Simulation summary

| Crystal | Space group | Functional | Sr–neighbour distance averaged over the 4 closest atoms [Å] | Ba–neighbour distance averaged over the 4 closest atoms [Å] |
|---|---|---|---|---|
| Ba3Sr3Ta2N6 | Pm | DFT-HSE06 | 2.724 | 2.839 |